Cu7Ge (Fm-3m) | MS2 | atomic volume: 11.6 Å^3/atom
HfZrO4 (I-4m2), at 10 GPa | MS-B86bl | atomic volume: 13.6 Å^3/atom